Simulation summary

1. SiC (space group F-43m), Al on Si's site at the coherent twin boundary on (111), a rotation twin, charge -1: HSE06 on r2SCAN geometries (remark: not checked against measurements) dopant segregation energy at the site closest to the fault plane, taken from the side of the polar fault with the lower dopant energy, negative values meaning segregation is favored -0.014 eV
2. platinum (Pt) (space group Fm-3m), substitutional Sb on the Pt site at the (111) intrinsic stacking fault: DFT-r2SCAN (remark: not checked against measurements) segregation energy at the site closest to the fault plane (negative = bound) -0.192 eV
3. NiSi(111) slab with one Zr atom substituted at the Ni site 0.3 Å below its Ni/Si-terminated surface, indexed with b < a < c, Zr off-site after relaxation: rev-vdW-DF2 (remark: this method missed its lab check on pure metals; a host atom moved far off its site; reference state: metastable, as a structure with a displaced host atom lies lower) E_seg (vs. equivalent site 4.0 Å deep, negative when this site is preferred) -1.97 eV
4. hafnium (Hf) (space group P6₃/mmc), Mg_Hf at the (0001) I2 stacking fault: RPBE on r2SCAN geometries (remark: not checked against measurements) segregation energy at the site closest to the fault plane (negative = bound) -0.152 eV